First-principles data

[r²SCAN] amorphous ternary oxide containing gallium and zinc in a mole ratio of 5 to 1, O atom (bonded to 2 Ga and 2 Zn; 2.61 Å from the defect) at an O vacancy holding one H (charge -1; as H on metal; the missing O was bonded to 2 Ga and 2 Zn; nearest metals Zn at 1.6 Å, Ga at 1.8 Å, Ga at 2.1 Å, Zn at 2.2 Å and Ga at 3.2 Å) (remark: not checked against measurements; a learned potential made the glass; metals trap two of the electrons; without the cell's charged background, about 0.2 eV higher per unit of positive charge; with the core hole its sign may differ): initial-state O 1s binding energy relative to the average for oxygen in the defect-free film = -0.76 eV, change in the atom's initial-state O 1s binding energy on introducing the defect = -0.22 eV
[r²SCAN] amorphous In-Ga oxide (In:Ga = 3:1), O atom (bonded to 2 In and 1 Ga; to 3 In and 1 Ga without the defect; 2.62 Å from the defect) at an O vacancy (charge 0; the missing O was bonded to 3 In and 1 Ga; nearest metals In at 1.5 Å, In at 2.4 Å, Ga at 2.5 Å, In at 2.6 Å and In at 2.8 Å) (remark: not checked against measurements; a learned potential made the glass; it may ionize in a larger cell; includes a lasting rearrangement of the glass; with the core hole its sign may differ): initial-state O 1s binding energy relative to the average for oxygen in the defect-free film = -0.20 eV, change in the atom's initial-state O 1s binding energy on introducing the defect = -0.10 eV
[r²SCAN] a-In–Ga–Zn–O with cation ratio In:Ga:Zn = 5:1:6, O atom (bonded to 2 In and 2 Zn; 2.85 Å from the defect) at interstitial H (charge +1; as a hydroxyl; nearest metals Zn at 2.4 Å, Zn at 2.4 Å, In at 2.6 Å, Ga at 2.7 Å and In at 2.9 Å) (remark: not checked against measurements; a learned potential made the glass; without the cell's charged background, about 0.2 eV higher per unit of positive charge; with the core hole its sign may differ): initial-state O 1s binding energy relative to the average for oxygen in the defect-free film = 0.01 eV, change in the atom's initial-state O 1s binding energy on introducing the defect = -0.22 eV
[r²SCAN] low-density amorphous structure of InGaZnO4 at 4.75 grams per cubic centimetre, O atom (bonded to 3 In; 2.42 Å from the defect) at two interstitial H from a split H2 (charge 0; as one H on metal and a hydroxyl; the metals nearest to either H are Zn at 1.9 Å, In at 1.9 Å, Ga at 2.4 Å, In at 2.5 Å and Zn at 3.2 Å) (remark: not checked against measurements; a learned potential made the glass; with the core hole its sign may differ): initial-state O 1s binding energy relative to the average for oxygen in the defect-free film = 0.82 eV, change in the atom's initial-state O 1s binding energy on introducing the defect = 0.59 eV
[r²SCAN] a-In–Ga–Zn–O with cation ratio In:Ga:Zn = 1:3:2, O atom (of a hydroxyl; neighbours Zn at 1.91 Å (which has 4 O), Zn at 2.01 Å (4 O), Zn at 2.09 Å (5 O); H at 0.993 Å; 0.99 Å from the defect) at interstitial H (charge +1; as a hydroxyl; nearest metals Ga at 2.3 Å, Zn at 2.4 Å, Zn at 2.4 Å, Ga at 2.7 Å and Zn at 2.7 Å) (remark: not checked against measurements; a learned potential made the glass; without the cell's charged background, about 0.2 eV higher per unit of positive charge; with the core hole its sign may differ): initial-state O 1s binding energy relative to the average for oxygen in the defect-free film = 0.10 eV, change in the atom's initial-state O 1s binding energy on introducing the defect = 0.53 eV
[r²SCAN] amorphous In-Ga-Zn oxide (In:Ga:Zn = 2:1:3), O atom (bonded to 2 In and 2 Zn; 3.31 Å from the defect) at an O vacancy with one H 3.6 Å away (charge -1; as H on metal; the missing O was bonded to 1 In, 2 Ga and 1 Zn; the metals nearest to the vacant site are Ga at 1.3 Å, In at 1.7 Å, Zn at 2.7 Å, Ga at 3.1 Å and Zn at 3.3 Å) (remark: not checked against measurements; a learned potential made the glass; metals trap two of the electrons, and in HSE06 such forms are almost never as stable as charge +1; without the cell's charged background, about 0.2 eV higher per unit of positive charge; with the core hole its sign may differ): initial-state O 1s binding energy relative to the average for oxygen in the defect-free film = 0.24 eV, change in the atom's initial-state O 1s binding energy on introducing the defect = -0.06 eV
[r²SCAN] a-In–Ga–Zn–O with cation ratio In:Ga:Zn = 3:2:1, O atom (bonded to 3 In and 1 Zn; 3.43 Å from the defect) at an O vacancy (charge 0; the missing O was bonded to 4 In; nearest metals In at 1.7 Å, In at 2.1 Å, In at 2.1 Å, In at 2.3 Å and Ga at 3.3 Å) (remark: not checked against measurements; a learned potential made the glass; with the core hole its sign may differ): initial-state O 1s binding energy relative to the average for oxygen in the defect-free film = 0.20 eV, change in the atom's initial-state O 1s binding energy on introducing the defect = -0.06 eV
[r²SCAN] amorphous ternary oxide containing indium and gallium in a mole ratio of 1 to 5, O atom (bonded to 1 In and 2 Ga; 3.24 Å from the defect) at an O vacancy holding two H (charge +2; as one H on metal and a hydroxyl; the missing O was bonded to 1 In and 2 Ga; nearest metals Ga at 1.8 Å, Ga at 1.9 Å, In at 2.3 Å, Ga at 3.1 Å and Ga at 3.3 Å) (remark: not checked against measurements; a learned potential made the glass; without the cell's charged background, about 0.2 eV higher per unit of positive charge; with the core hole its sign may differ): initial-state O 1s binding energy relative to the average for oxygen in the defect-free film = -0.06 eV, change in the atom's initial-state O 1s binding energy on introducing the defect = -0.01 eV